Calculated properties

r2SCAN+rVV10 gives AgBa2Sb2 in C2/m an electrons per atom (filled shells, Ba 5p) of 6.0, a band centre from the Fermi level (filled shells, Ba 5p) of -14.15 eV, an electrons per atom (filled shells, Ag 4d) of 9.9, a band centre from the Fermi level (filled shells, Ag 4d) of -5.39 eV, an electrons per atom (filled shells, Sb 5s) of 1.8 and a band centre from the Fermi level (filled shells, Sb 5s) of -9.27 eV.

r²SCAN predicts that YMgPt4Ga2 in R-3m has a colour CIELAB (L*) of 84, a colour CIELAB (a*) of -2, a colour CIELAB (b*) of 11 and a colour CIELAB (C*) of 11.

r2SCAN+U+rVV10 predicts that KCrVBr6 in P-31c has an electrons per atom (filled shells, Br 4p) of 5.5 and a band centre from the valence band top (filled shells, Br 4p) of -2.97 eV.

r²SCAN gives AuAg2Pt in C2/m an absorption of a small sphere in water (400 to 700 nm) of 22 μm²/μm³ and an absorption of a small sphere in water (700 to 1350 nm) of 5.4 μm²/μm³.

r²SCAN gives AuPd3Ba6 in P21/m a volume of 39 Å³ per atom.

r²SCAN predicts that AgPoF6 in Fm-3m has a field gradient Vzz (Ag) of 0.00 ×10²¹ V/m², a field gradient Vzz (Po) of 0.00 ×10²¹ V/m², a field gradient Vzz (F) of 15.8 ×10²¹ V/m² and a field gradient's asymmetry (F) of 0.00.

r²SCAN gives Zn3CuY3 in C2/m a shear modulus of 27.9 GPa, a Young's modulus of 73.8 GPa, a Poisson ratio of 0.32, a density of 5.83 g/cm³, a hydrostatic bulk modulus of 69.4 GPa and a universal anisotropy index of 0.49.

r2SCAN+rVV10 gives PbTm4Po4 in C2/m a nearest neighbours (Tm–Pb) of 3.02 Å and a nearest neighbours (Tm–Po) of 3.09 Å.

r²SCAN predicts that Ca5Pd4In in P4/mmm has a mean Bader charge (Ca) of 1.33 e, a mean Bader charge (Pd) of -1.38 e and a mean Bader charge (In) of -1.10 e.

r²SCAN gives the 151Eu Mössbauer spectrum of V2TiEuO8 in C2 an isomer shift against EuF3 (Eu) of -9.8 mm/s, a quadrupole coupling (Eu) of 21.05 mm/s, a field gradient Vzz (Eu) of 16.7 ×10²¹ V/m² and a field gradient's asymmetry (Eu) of 0.92.

r²SCAN gives Ga2IrRhSr in I-4m2 an interband ε2 (0.5 eV) of 17, an interband ε2 (0.75 eV) of 23, an interband ε2 (1 eV) of 48, an interband ε2 (1.25 eV) of 44, an interband ε2 (1.5 eV) of 31 and an interband ε2 (2 eV) of 18.

r2SCAN+U+rVV10 gives Cr(NH3)4(OH)Cl2·2H2O in P-1 a formation energy of -0.8 eV per atom.

r²SCAN predicts that Ca2RuCu3Ge4 in P-4m2 has a resistivity times mean free path along worst axis of 49.0 ×10⁻¹⁶ Ω m².

r2SCAN+rVV10 gives La8SiBi5 in I-4 an elastic constant (C11) of 103 GPa, an elastic constant (C12) of 25.9 GPa, an elastic constant (C13) of 22.9 GPa, an elastic constant (C33) of 94.8 GPa, an elastic constant (C44) of 21.7 GPa and an elastic constant (C66) of 24.8 GPa.

r²SCAN predicts that MgAg2F4 in I4/mmm has a mean Bader basin volume (Ag) of 18.9 Å³, a mean Bader basin volume (Mg) of 4.2 Å³ and a mean Bader basin volume (F) of 12.5 Å³.

r²SCAN gives Au2ZnIn in Pmmn a formation energy of -0.2 eV per atom.